Calculated properties

crystal; functional; remark; result
PtSn (101̄1)/Ag₃PSe₄ (010); r2SCAN+rVV10 with HSE06 band edges; this method failed a lab check: a barrier's change between two metals on one substrate; "electron injection barrier 0.62 eV; hole injection barrier 0.71 eV"
KNbₓSb₁₋ₓO₃ (x = 0.25)/CaSnO₃ heterojunction on a (001) LaGa₀.₇₅Lu₀.₂₅O₃ substrate; a dielectric-dependent hybrid with spin–orbit coupling; -; "valence band step from CaSnO₃ to KNb₀.₂₅Sb₀.₇₅O₃ 0.366 eV; theoretical band gap of KNb₀.₂₅Sb₀.₇₅O₃ 3.236 eV; theoretical band gap of CaSnO₃ 4.930 eV"